Computed values

Q: What does rev-vdW-DF2 give for Sn$_{2}$SSe$_{3}$ (P2/m, No. 10) (remark: doubtful)?
A: The electron band mass is 0.31 m_e.

Q: What does r²SCAN give for Na$_{4}$In$_{3}$RhSe$_{8}$ (R-3m, No. 166)?
A: The electron band mass is 0.42 m_e.

Q: What does rev-vdW-DF2 give for RuAg$_{2}$O$_{2}$F$_{4}$ (C2/m, No. 12) (remark: doubtful)?
A: The electron band mass is 2.50 m_e.

Task: estimate the mTASK result for Cu$_{2}$CrS$_{4}$ (P-42m, No. 111).
Answer: electron band mass 2.25 m_e

Q: What does LDA give for a sheet of Ge4SSe3 (P21/m) (2 layers)?
A: The electron band mass is 0.18 m_e.

Q: What does vdW-DF-C09 give for SrCaSi (F-43m, No. 216)?
A: The electron band mass is 1.33 m_e.

Q: What does EV93 give for SeO$_{3}$ (R-3c, No. 167)?
A: The electron band mass is 0.49 m_e.

Task: estimate the PBEsol result for SrNiO$_{3}$ (P6$_{3}$mc, No. 186).
Answer: electron band mass 1.53 m_e

Task: estimate the PBEsol result for Mg2GeSe4 (I-42m).
Answer: electron band mass 0.72 m_e

Q: What does mTASK give for In2Ga4Te5Se (Cm)?
A: The electron band mass is 0.37 m_e.

Task: estimate the MS0 result for a sheet of InSbO3 (R-3) (3 layers) (remark: doubtful).
Answer: electron band mass 1.91 m_e

Q: What does r2SCAN+D3(BJ)-ATM give for a sheet of CdI2-type CaI2 (P-3m1) (2 layers)?
A: The electron band mass is 0.60 m_e.

Task: estimate the vdW-DF3-opt2 result for Sr₂AuN (R3m).
Answer: electron band mass 0.17 m_e

Task: estimate the LDA result for a 2D slab of Sn$_{4}$GeS$_{4}$Se$_{6}$ (Cm, No. 8) (1 layer).
Answer: electron band mass 0.33 m_e

Q: What does r2SCAN+D3(BJ)-ATM give for BaMgBiF (P4/nmm, No. 129)?
A: The electron band mass is 0.34 m_e.

Task: estimate the PBEsol result for Os$_{4}$SiGe$_{3}$ (R3, No. 146).
Answer: electron band mass 1.88 m_e